* amorphous indium gallium oxide with an atomic In:Ga ratio of 1:5, O atom (bonded to 3 Ga; 2.82 Å from the defect) at an O vacancy holding one H (charge -1; as H on metal; the missing O was bonded to 3 Ga; nearest metals Ga at 1.8 Å, Ga at 1.8 Å, Ga at 2.6 Å, Ga at 3.4 Å and Ga at 3.5 Å): HSE06 on r2SCAN geometries (remark: such values missed their lab check; a learned potential made the glass; metals trap two of the electrons, and in HSE06 such forms are almost never as stable as charge +1; includes a lasting rearrangement of the glass) ¹⁷O QCC (C_Q) 5.69 MHz
* amorphous indium gallium oxide with an atomic In:Ga ratio of 2:1, O atom (bonded to 2 In and 1 Ga; to 3 In and 1 Ga without the defect; 2.47 Å from the defect) at interstitial H (charge +1; as a hydroxyl; nearest metals In at 2.5 Å, In at 2.6 Å, In at 2.8 Å, Ga at 2.9 Å and In at 3.0 Å): HSE06 on r2SCAN geometries (remark: such values missed their lab check; a learned potential made the glass; includes a lasting rearrangement of the glass) ¹⁷O QCC (C_Q) -3.15 MHz